* low-density non-crystalline InGaZnO4 (mass density 4.75 g/cm³), In atom (bonded to 4 O; 3.88 Å from the defect) at interstitial H (charge -1; as a hydroxyl; nearest metals Zn at 2.6 Å, In at 2.8 Å, In at 2.8 Å, Zn at 2.9 Å and Zn at 3.1 Å): LAK on r²SCAN geometries (remark: such values missed their lab check, which had only other elements; a learned potential made the glass; it may ionize in a larger cell; metals trap two of the electrons, and in HSE06 such forms are almost never as stable as charge +1) C_Q(¹¹⁵In) -268 MHz
* RuO2* → RuO* + O* on Ru(0001) precovered with 5.9 N/nm², surface cell area 1.02 nm²: optB88-vdW//rev-vdW-DF2 (remark: this method puts whole depositions too far uphill) ΔE of reaction with adsorbates at infinite separation -0.41 eV
* V_O at the 180° domain wall parallel to (010) in the polar orthorhombic Pca2₁ phase of HfO2, with the tetragonal pattern kept and the polar layers in register, at -1% biaxial strain across the polar axis, charge +2, defect at (0.25, 0.25, 0.25) of the non-polar parent's cell, 4-fold O site, one defect per 53 Å² of wall, wall moving with oxygen staying in its cation tetrahedron: r²SCAN+rVV10 (remark: not checked against measurements; the wall slides freely from some places; uncorrected for its images' field, which can attract the wall) ΔE_barrier for the DW to pass the defect, overall, easier direction 1.103 eV, maximum cumulative energy rise as the domain wall passes the defect, harder direction 1.103 eV
* alpha-quartz O2Si (P3221, trigonal), B substitutional on Si complexed with a Mg substitutional on Si (BSi–MgSi), charge -2, spin 1/2, about C1 symmetry, nucleus: Mg with 4 O at 1.87 to 2.00 Å, part of the defect, 2.0 Å from the atom with the most spin: HSE06 hybrid DFT (remark: the isotropic part lacks core polarization) A_iso(²⁵Mg) 2.88 MHz, axial component b of the ²⁵Mg hyperfine tensor (A∥ = A_iso + 2b) -0.27 MHz
* GaAs (F-43m) with Se on 3.12% of the As sites (6.9×10²⁰ cm⁻³), periodic array of neutral dopants, at the undoped r2SCAN lattice: r2SCAN meta-GGA (remark: not checked against measurements) change in Fermi level penetration into the conduction band caused by the spin–orbit interaction (undoped host, rigid-band model, matched electron concentration) -0.001 eV
* gas-phase reaction [Ta(NH2)5]2 → 2 Ta(NH2)5: a collision-limit estimate on PBE0-D3(BJ) (remark: not checked against measurements) log10 of the upper limit to the high-pressure-limit rate constant (s⁻¹) at 200 °C 7.2, log10 of the upper limit to the high-pressure-limit rate constant (s⁻¹) at 300 °C 9.7, log10 of the upper limit to the high-pressure-limit rate constant (s⁻¹) at 400 °C 11.4
* trimethyl(pyrrolidino)silane adsorbed on Si(100)-(2×1), with one H on each dimer atom, undissociated, 0.85 molecules/nm²: r²SCAN+rVV10 shortest nonbonded distance from N of the adsorbed species to H of the substrate surface 2.43 Å
* the gas-phase reaction SiHMe3 + H2O → SiMe3(OH) + H2: ωB97M-V//PBE0-D3(BJ) reaction enthalpy at 298 K -91.5 kJ/mol, Gibbs free energy of reaction at 298 K and 1 bar -86 kJ/mol, Gibbs free energy of reaction at 500 K and 1 bar -83 kJ/mol, Gibbs free energy of reaction at 700 K and 1 bar -81 kJ/mol
* amorphous hydrogenated silicon carbonitride (a-SiCN:H) containing 39 at.% hydrogen (Si36N22C28H54 model), reaction Si-CH3 + HBr → Si-Br + CH4 of one molecule with one Si-CH3 bond, transition state of attack on Si (linked to 2 N, 2 C) with C leaving (linked to 3 H, 1 Si, at 110°/110°/113° to the bond), for one representative linkage of 1.86 Å: r²SCAN+rVV10 (remark: the glass is a bond-switching model; the highest of 2 saddles) Bader atomic charge Q of the attacked silicon centre 2.93 e, leaving C Bader charge -0.68 e, Bader charge q of the Br from the incoming molecule -0.65 e, partial charge (Bader) on the transferred H 0.28 e
* SiO2 on Si(001), model 2, Si dangling bond (backed by three Si, a centre of the Pb family) near the interface, 1.2 Å into the Si from interface 2, total charge 0, reaction: Si-H + H′2 → Si-H′ + HH′: r2SCAN meta-GGA (remark: one path at one site in one model; the reactants have a lower arrangement; only H's modes are counted; the same calculation in HSE06 missed its lab check) zero-point energy correction to the forward activation energy, with hydrogen -0.057 eV, ZPE(TS) − ZPE(initial state), D isotope -0.040 eV, change in reverse barrier height due to zero-point energy, H case -0.066 eV, ZPE(transition state) − ZPE(final state) for deuterium -0.046 eV, zero-point vibrational energy (ZPVE) correction to the energy of reaction, with H 0.008 eV, ZPE correction to the reaction energy (D) 0.006 eV
* glassy In2O3, O atom (bonded to 3 In; 3.54 Å from the defect) at an O vacancy (charge 0; the missing O was bonded to 4 In; nearest metals In at 1.6 Å, In at 1.8 Å, In at 2.2 Å, In at 2.5 Å and In at 3.6 Å): HSE06 on r²SCAN geometries (remark: such values missed their lab check; a learned potential made the glass) C_Q(¹⁷O) 4.68 MHz